Calculated properties

compound	space group	system	theory	Curie temperature by the fit to orders [K]
CrSnO4	I41md	transition: Curie	r2SCAN+U fit to orders, Monte Carlo	236